MACE-MPA-0 (machine-learned potential) predicts that TiCa4SiO8 in Cmmm has an E_form of -3.15 eV atom⁻¹.
HSE06 predicts that Ta2AlScO8 in Cmmm has an E_form of -3.17 eV atom⁻¹.
r2SCAN gives ordered Hf0.5Ti0.5B2 in Immm an E_form of -1.07 eV atom⁻¹.
r2SCAN+rVV10 predicts that In2Cu2NiCo3 in Fmmm (remark: doubtful: it relaxed to a cell whose proportions differ from the given one's by over 8%) has an E_form of 0.12 eV atom⁻¹.